Simulation summary

[a mean-field microkinetic model on optB88-vdW//rev-vdW-DF2 (worse than guessing on published processes)] thermal ALD of ZrSi2 on Si-terminated ZrSi2(021) (axes c < a < b) from ZrCpCl3, then SiH2Cl2, doses: 10 Pa for 2 s then 100 Pa for 10 s, with 5 s purges (remark: this model missed its lab check; the model has no sink for the precursor's carbon, so any that stays limits growth; some by-products' volatility is assumed; saturation is unsure, as dense layers rebuild the surface; no growth of ZrSi2; that may be false, as this functional puts deposition too far uphill): net Si loading per cycle at T = 300 °C = 0.00 atoms/nm², net Zr loading per cycle at T = 300 °C = 0.00 atoms/nm²
[a mean-field microkinetic model on rev-vdW-DF2 (worse than guessing on published processes)] thermal ALD of TiSi2 on Si/Ti-terminated C54-TiSi2(131) (axes a < b < c) from Ti(CH3)2Cp2, then SiH4, doses: 10 Pa for 2 s then 100 Pa for 10 s, with 5 s purges (remark: this model missed its lab check; the model has no sink for the precursor's carbon, so any that stays limits growth; saturation is unsure, as dense layers rebuild the surface; no growth of TiSi2, with solid SiC favoured; that may be false, as this functional puts deposition too far uphill; not yet steady): net Si loading per cycle at T = 300 °C = 0.00 atoms/nm², net Ti loading per cycle at T = 300 °C = 0.00 atoms/nm²
[a mean-field microkinetic model on RPBE//rev-vdW-DF2 (worse than guessing on published processes)] Ti₅Si₃ film grown by thermal ALD from successive TiI₄, SiHCl₃ and H₂ exposures, in that order, on Si/Ti-terminated Ti₅Si₃(0001), doses: 10 Pa for 2 s then 100 Pa for 10 s then 100 Pa for 10 s, with 5 s purges (remark: this model missed its lab check; some by-products' volatility is assumed; no growth of Ti5Si3; that may be false, as this functional puts deposition too far uphill): net Si loading per cycle at T = 100 °C = 0.00 atoms/nm², net Ti loading per cycle at T = 100 °C = 0.00 atoms/nm²
[a mean-field microkinetic model on rev-vdW-DF2 (worse than guessing on published processes)] thermal ALD of WSi₂ on Si-terminated tetragonal WSi₂(112) using W(C₆H₆)₂ and then SiH₃Cl, doses: 10 Pa for 2 s then 100 Pa for 10 s, with 5 s purges (remark: this model missed its lab check; the model has no sink for the precursor's carbon, so any that stays limits growth; some by-products' volatility is assumed; saturation is unsure, as dense layers rebuild the surface; no growth of WSi2; that may be false, as this functional puts deposition too far uphill; the lack of growth may be false, as a ligand can't leave in the model): net Si loading per cycle at T = 100 °C = 0.00 atoms/nm², net W loading per cycle at T = 100 °C = 0.00 atoms/nm²
[a mean-field microkinetic model on RPBE//rev-vdW-DF2 (worse than guessing on published processes)] thermal ALD of TiSi on Si-terminated TiSi(210) (axes b < c < a) from Ti(N(CH₃)₂)4, then SiH₃Cl, doses: 10 Pa for 2 s then 100 Pa for 10 s, with 5 s purges (remark: this model missed its lab check; growth from the precursor alone may be false; the model has no sink for the precursor's carbon, so any that stays limits growth; saturation is unsure, as dense layers rebuild the surface; no growth of TiSi; that may be false, as this functional puts deposition too far uphill): net Si loading per cycle at T = 100 °C = 0.00 atoms/nm², net Ti loading per cycle at T = 100 °C = 0.00 atoms/nm², net Si loading per cycle at T = 200 °C = 0.00 atoms/nm², net Ti loading per cycle at T = 200 °C = 0.00 atoms/nm², net Si loading per cycle at T = 300 °C = 0.00 atoms/nm², net Ti loading per cycle at T = 300 °C = 0.00 atoms/nm²
[a mean-field microkinetic model on optB88-vdW//rev-vdW-DF2 (worse than guessing on published processes)] thermal ALD of TaSi2 on Si-terminated TaSi2(10-12) from TaH3Cp2, then SiCl4, then H2, doses: 10 Pa for 2 s then 100 Pa for 10 s then 100 Pa for 10 s, with 5 s purges (remark: this model missed its lab check; the model has no sink for the precursor's carbon, so any that stays limits growth; saturation is unsure, as dense layers rebuild the surface; no growth of TaSi2, with solid TaC favoured; that may be false, as this functional puts deposition too far uphill): net Si loading per cycle at T = 400 °C = -0.20 atoms/nm², net Ta loading per cycle at T = 400 °C = -0.10 atoms/nm²